Simulation summary

crystal, symmetry, system, theory, remark, result
Ga5N4, Pm, -, DFT-r2SCAN, -, calculated density 5.99 g/cm^3; atomisation energy per atom 4.19 eV per atom; DOS at the Fermi level 0.084 per eV per atom
NbGe2(11-21) slab, P6222, -, DFT-r2SCAN, -, surface energy γ 1.49 J m⁻²
AgAlSi2As4(211) slab, I-4, -, DFT-r2SCAN, may be polar, surface energy γ 0.72 J m⁻²
Sc3SiB5, R32, compare: mixture, LDA against the same mixture relaxed again, -, formation energy with respect to competing phases (LDA) 28 meV atom⁻¹
MgGaAlO4, P4122, -, DFT-r2SCAN, -, magnetic moment 0.00 μB per atom
NaBiMo2O6, Fm-3m, -, DFT-r2SCAN, -, calculated density 7.04 g/cm^3; energy relative to competing phases 234 meV atom⁻¹; atomisation energy per atom 4.91 eV per atom; DOS at the Fermi level 0.46 per eV per atom
Na2NbN2, R-3m, -, r2SCAN+rVV10, -, cell volume per atom 15.2 A^3/atom
Ca5Sm2Ir, R-3m, -, DFT-r2SCAN, -, ΔE_f -0.22 eV per atom